According to r²SCAN, tetragonal ordered Sr0.75Ca0.25Br2 (space group I4/mmm) (+1.5% uniaxial strain along [001]) has a lowest optical phonon at the zone centre (negative if imaginary) of -25.95 cm⁻¹. At the B3LYP level, trigonal AlSiP (space group P3m1) (-1.5% biaxial strain in the (0001) plane) shows a calculated band gap of 2.34 eV.